HSE06-D3(BJ)//r2SCAN+rVV10 run on fluorinated (1̄11)-oriented slab of monoclinic HfO₂ with 18.3 × 10¹⁴ fluorine atoms per cm², ligand transfer F* + TiCl4 → Cl* + TiFCl3, which hands Cl to a top Hf atom (originally bonded to 5 F and 3 O), periodic surface cell, 1.31 nm² in area (remark: r2SCAN+rVV10 missed its lab check on barriers; a higher saddle may lie on the way; the ligand ends on another atom; the saddle may be that of another motion; the starting site has a lower form; the surface is metastable, as it has a lower form) finished: overall barrier (largest rise from any state to a later one, desorption included) = 0.83 eV
rev-vdW-DF2 run on CCHCHC* → 2 CHC* on N/Ti-terminated TiN(100) (remark: not checked against measurements) finished: reaction energy (each species adsorbed separately) = 1.18 eV